[our DFT code (r2SCAN)] Cu₂O grown in a hydrogen ambient (10^−1 bar, 950 °C, anion share 0) with K at a doping level of 10^18 cm⁻³ and given a post-growth anneal at 400 °C (remark: hydrogen from H2 or its compound with the anion, whichever gives it the lower chemical potential): acceptor level = 0.145 eV, log10 of the compensating charge per cm³ = 16.54
[VASP (PBEsol with hybrid band edges)] GaN grown in a hydrogen ambient (10^0 bar, 950 °C, anion share 1) with Mg at a doping level of 10^15.7 cm⁻³ and given a post-growth anneal at 850 °C (remark: hydrogen from H2 or its compound with the anion, whichever gives it the lower chemical potential): acceptor level = 0.529 eV